DFT results

Compound, System, Method, Remark, Result
amorphous HfO2 between W(110) electrodes with 6.2 more O per nm², W atom (bonded to 3 O at 2.06 to 2.26 Å and 5 W at 2.69 to 3.20 Å; bonded to the added O; in the electrode's outer plane) at interstitial O (1.4 Å outside the electrode's outer plane) in a stack, r²SCAN ΔSCF, "atoms' shifts narrowly missed their lab check; one small model of the interface; the stack has a lower, rebuilt form", W 4f BE shift vs. the same atom without the defect 0.37 eV
bixbyite diindium trioxide, "Al(In)-W(In) associate, charge +3, on the In site with 6 O at 2.13 to 2.23 Å, atom: W with 6 O at 1.85 to 2.11 Å, part of the defect", r²SCAN ΔSCF, "such values missed their lab check, which had only other elements", W 4f core-level binding energy shift relative to substitutional W on the In site in charge state +3 -0.13 eV; initial-state contribution to the W 4f core-level shift relative to substitutional W on the In site in charge state +3 -0.14 eV; final-state contribution to the W 4f core-level shift relative to W on the In site in charge state +3 0.01 eV